YIrSi (yttrium iridium silicide) in P63/mmc by PBE -> density 8.63 g/cm³, energy above competing phases 97 meV/atom, cohesive energy 6.33 eV/atom, states at Fermi level 0.87 per eV per atom
Cs3Sc2Br9 in R-3m by r²SCAN+rVV10 -> density 4.31 g/cm³, energy above competing phases 25 meV/atom, cohesive energy 3.78 eV/atom
RbTiF4 in Cmcm by r2SCAN -> density 3.42 g/cm³, cohesive energy 5.00 eV/atom
NaFe2F6 (sodium iron fluoride) in P1 by r²SCAN+U -> density 3.25 g/cm³, energy above competing phases 53 meV/atom